Computed values

Task: estimate the optB86b-vdW result for Al2PAs (No. 115) (biaxial ε_∥ = -1.2%, (001) plane).
Answer: calculated E_g 1.15 eV

Task: estimate the HSE06@PBE result for defect chalcopyrite CdGa2Te4 (I-4).
Answer: calculated E_g 1.66 eV

Task: estimate the HSEsol result for Cu2Br3 (No. 167).
Answer: calculated E_g 0.00 eV

Q: What does HSE06@PBE give for HfSSe (No. 160)?
A: The calculated E_g is 1.09 eV.

Task: estimate the RPBE result for CdZnTe2 (P3m1) (+1% biaxial strain in the (0001) plane).
Answer: calculated E_g 0.90 eV

Q: What does HSEsol give for Mg3PAs (No. 25) (biaxial ε_∥ = +3%, (010) plane)?
A: The calculated E_g is 1.87 eV.

Q: What does r2SCAN give for TiWGe (P-62m) (+1% biaxial strain in the (11-20) plane, other dimensions held)?
A: The calculated E_g is 0.00 eV.

Task: estimate the GW (G₀W₀@PBE) result for Ba2HfO4 (No. 139).
Answer: calculated E_g 4.68 eV

Q: What does PBE give for HfZrSe4 (I-4m2) (+3% uniaxial strain along [001])?
A: The calculated E_g is 0.16 eV.

Q: What does PBE give for wurtzite-derived zinc silicon nitride?
A: The calculated E_g is 3.20 eV.

Task: estimate the PBE result for PbSnHfTiO6 (No. 216).
Answer: calculated E_g 2.12 eV

Q: What does LDA give for Ni2AgSn (No. 225) (uniaxially strained by -3% along [111])?
A: The calculated E_g is 0.00 eV.